According to PBEsol, ordered Ta0.25Nb0.75C (P-6m2, no. 187) has a lattice constant a of 3.680 Å and a lattice constant c of 8.800 Å.
According to LDA, a neutral F interstitial in SnSi3Ge4 (P3m1) (32-atom cell) has a density of states within about 0.4 eV of the Fermi level of 0.080 states/eV per atom.
According to PBE, the (0001) surface of SnMo3 (P6_3/mmc, no. 194) (7.0 Å thick) (remark: doubtful: it includes the strain energy of another functional's geometry) has a surface energy of 1.35 J/m².
According to GFN1-xTB (tight binding), Nb2Mo2S5Se3 (P3m1) has a density of states within about 0.4 eV of the Fermi level of 0.517 states/eV per atom.